First-principles data

Task: estimate the r²SCAN + SOC result for C10H10F6N2PPd (P-1).
Answer: spin splitting of the valence band 0.00 meV, linear spin-splitting coefficient for holes 0.00 eV Å, conduction band spin-splitting energy 0.00 meV and coefficient α of the linear-in-k spin splitting in the conduction band 0.00 eV Å

Q: What does r2SCAN give for AuAsO3 (C2/m)?
A: The second-order elastic constant C<sub>11</sub> is 200 GPa, the second-order elastic constant C<sub>12</sub> is 95.8 GPa, the second-order elastic constant C<sub>13</sub> is 42.3 GPa, the second-order elastic constant C<sub>22</sub> is 222 GPa, the second-order elastic constant C<sub>23</sub> is 34.9 GPa and the second-order elastic constant C<sub>33</sub> is 346 GPa.

Q: What does r2SCAN give for Al<sub>4</sub>NiYGe<sub>2</sub> (R-3m, No. 166)?
A: The imaginary part of the interband dielectric function at 3 eV is 15 and the imaginary part of the interband dielectric function at 5 eV is 11.

Task: estimate the r²SCAN+U result for Mn<sub>4</sub>Zn<sub>3</sub>YO<sub>12</sub> (Im-3, No. 204).
Answer: number of 2p electrons per oxygen atom in filled states 5.1 and E<sub>F</sub>-referenced center of mass of the occupied O 2p partial DOS -4.15 eV

Task: estimate the r2SCAN result for TaON (I4<sub>1</sub>md, No. 109).
Answer: modulus of rigidity (G) 73.4 GPa, modulus of elasticity in tension 198 GPa, Poisson's coefficient ν 0.35, mass density 8.93 g/cc, bulk modulus 209 GPa and elastic anisotropy index Aᵁ 1.5

Q: What does r2SCAN give for Al<sub>2</sub>ZnFe<sub>5</sub> (I4/mmm, No. 139)?
A: The magnetisation μ<sub>0M</sub> is 1.43 T and the spin polarisation P(E<sub>F</sub>) is -57 %.

Q: What does r2SCAN give for AlGa<sub>2</sub>BiO<sub>6</sub> (C2/c, No. 15)?
A: The energy above the convex hull is 117 meV atom⁻¹, the cohesion energy is 4.96 eV per atom, the mass density is 5.79 g/cc and the formation energy per atom including spin-orbit coupling is -2.045 eV per atom.

Task: estimate the r²SCAN+rVV10 result for C<sub>12</sub>H<sub>9</sub>Br<sub>2</sub>IN<sub>2</sub>Zn (P-1, No. 2).
Answer: number of 2p electrons per nitrogen atom in filled states 3.6, occupied N 2p band center relative to the valence band maximum -5.03 eV, number of 1s electrons per hydrogen atom in filled states 0.7, occupied H 1s band center relative to the valence band maximum -6.11 eV, number of 3d electrons per zinc atom in filled states 10 and occupied Zn 3d band center relative to the valence band maximum -5.47 eV